Computed values

Within DFT (r2SCAN), a C$_\text{N}$-Si$_\text{B}$ pair in h-boron nitride (No. 194) (expt. lattice, Q = 0) (remark: such values missed their lab check) is found to have an initial-state N 1s binding-energy shift from the perfect crystal (mean over 2 atoms 2.2 Å from the defect's centre) of 0.27 eV, an initial-state N 1s binding-energy shift from the perfect crystal (mean over 2 atoms 2.6 Å from the defect's centre) of -0.03 eV, an initial-state N 1s binding-energy shift from the perfect crystal (mean over 2 atoms 3.1 Å from the defect's centre) of -0.35 eV and an initial-state N 1s binding-energy shift from the perfect crystal (one atom 3.7 Å from the defect's centre) of 0.37 eV.
An In atom (bonded to 6 O; 2.45 Å from the defect) at interstitial H (charge +1; as a hydroxyl; nearest metals In at 2.5 Å, In at 2.5 Å, Ga at 2.5 Å, Ga at 2.5 Å and In at 2.9 Å) in amorphous oxide with a metal composition of In:Ga:Zn = 2:1:1 was studied in DFT (r2SCAN) (remark: not checked against measurements; a learned potential made the glass; without the cell's charged background, about 0.2 eV higher per unit of positive charge; with the core hole its sign may differ), where its initial-state In 1s binding-energy shift (relative to its element's mean in the defect-free film) equals -0.38 eV and its initial-state In 1s binding-energy shift (relative to the same atom without the defect) equals 0.13 eV.
One triplet O2 molecule in glassy Ta$_{3}$N$_{5}$ (most stable location in one simulation box, center-to-nearest-atom distance in undisturbed glass: 2.7 Å, shortest contact: O···N 2.73 Å) was studied in r2SCAN+rVV10 (remark: not checked against measurements; a learned potential made the glass; the search can miss sites where the gas takes an electron or reacts; for the intact gas, which may also react with the glass), where its solution energy (from the free gas, negative if bound) equals -0.25 eV and its zero-point correction to the solution energy equals 0.04 eV.
a bilayer of MoSiGeN4 (N-Ge-N-Mo-N-Si-N from the bottom) on MoSi2N4 midway between AbBcBbA BcCaCcB and AbBcBbA CaAbAaC stacking (stacking notation starts at the bottom, capitals mark anions, common in-plane lattice imposed on the layers) was studied in r2SCAN+rVV10 (remark: not checked against measurements), where its energy relative to AbBcBbA BcCaCcB stacking equals 15.76 meV per unit cell, its interlayer spacing between the facing atomic planes equals 3.011 Å and its electrostatic potential step (vacuum above minus below) equals 585.0 mV.
Within rev-vdW-DF2//r2SCAN+rVV10, the reaction O-H* + AlMe2(OiPr) → O-AlMe(OiPr)* + CH4 (first ligand exchange) on hydroxylated wurtzite ZnO(10-10) with 3.0 singly coordinated (terminal) OH, 3.0 bridging OH and 3.0 H$_{2}$O per nm² (A = 1.34 nm² per surface cell) (remark: r2SCAN+rVV10 missed its lab check on barriers) is found to have an activation barrier (from the adsorbed state) of 0.76 eV, a transition-state energy (relative to the separated reactants) of -1.07 eV and a reverse barrier (from the adsorbed products) of 0.85 eV.
The Ru$_\text{Si}$ defect in 4H-silicon carbide (at the h site of Si, total magnetic moment 0 μ_B for q = 0 and 1 μ_B for q = -1) was studied in DD-r2SCAN (remark: such values missed their lab check), where its relaxation energy (charge 0, from the geometry of charge -1) equals 0.30 eV, its Huang Rhys factor (charge 0, from the geometry of charge -1) equals 3.6, its effective phonon energy (charge 0, along the 0/-1 configuration coordinate) equals 74 meV, its relaxation energy (charge -1, from the geometry of charge 0) equals 0.29 eV, its Huang Rhys factor (charge -1, from the geometry of charge 0) equals 3.6 and its effective phonon energy (charge -1, along the 0/-1 configuration coordinate) equals 73 meV.
The reaction NH2* + N2H4 → NHNH2* + NH3 (surface group's replacement) on GaN(10-10), with one NH2 on each top Ga and one H on each top N (0.99 nm² cell) was studied in r2SCAN+rVV10 (remark: not checked against measurements; a lower path may exist), where its activation barrier (from the adsorbed state) equals 1.79 eV, its transition-state energy (relative to the separated reactants) equals 1.19 eV and its reverse barrier (from the adsorbed products) equals 1.63 eV.
a slab model of the monoclinic ZrO$_{2}$ (001) surface (P21/c, free-standing, 6 cation layers) (2×1 cell, bare faces, 1 barium in place of zirconium and 1 oxygen vacancy per 54 Å² cell, dopants in the middle layers) was studied in r2SCAN+rVV10 (remark: not checked against measurements; the doped film is only metastable), where its mean effective coordination number of Ba equals 6.9, its mean bond length of Ba equals 2.580 Å, its mean Bader charge of Ba equals 1.55 e, its shortest distance from Ba to O vacancy equals 2.35 Å and its mean change in the bond vectors far from the dopants equals 0.11 Å.
Within r2SCAN-D4/SMD//B3LYP-D4, the reaction of SiH(GeH$_{3}$)(OH)–GeH$_{3}$ (model compound for SiGe) with HF and the H$_{3}$O⁺ ion that cleaves the Si–Ge linkage in water (3 additional explicit water molecules, 1 M preassociated etchant, associative pathway) (remark: this method missed its lab check; ωB97M-V's barriers for Ge and SiGe are far above those from measured etch rates) is found to have a Gibbs energy barrier at 25 °C (largest rise from the reactants or any minimum reached first) of 93.5 kJ/mol and a log10 of the Eyring rate per bond in s⁻¹ (25 °C, 1 mol/L of preassociated etchant) of -3.6.
The Ga$_\text{Cd}$ defect in cubic cadmium telluride (best-case growth conditions for incorporation, μ_Ga = 0 eV and μ_Cd = -0.2 eV with the elemental standard states as zero) was studied in r2SCAN+rVV10 with HSE06 band edges (remark: not checked against measurements), where its formation energy with Fermi level at valence band top (charge +1) equals -0.61 eV, its formation energy with Fermi level at valence band top (charge -1) equals 2.61 eV and its formation energy with Fermi level in mid gap equals 0.17 eV.
Within ωB97M-V//ωB97X-D3(BJ), gaseous LaCl2(py) (name: dichloro(pyridine)lanthanum) (remark: not checked against measurements) is found to have an adiabatic ionization energy (the cation is rearranged) of 5.38 eV.
an O vacancy with added N near the interface of Al2O3 on As-terminated GaAs(001) (1.8 Å into the amorphous Al2O3 from interface 1, the upper As-terminated (001) face of GaAs against Al2O3) was studied in HISS (remark: one site in one model; not checked against measurements), where its binding energy (positive if bound) relative to a free N atom (charge -1 before and after) equals 9.58 eV, its binding energy (positive if bound) relative to a free N atom (Fermi level at the VBM of GaAs) equals 7.90 eV, its binding energy (positive if bound) relative to a free N atom (Fermi level at mid-gap of GaAs) equals 8.71 eV and its binding energy (positive if bound) relative to a free N atom (Fermi level at the CBM of GaAs) equals 9.52 eV.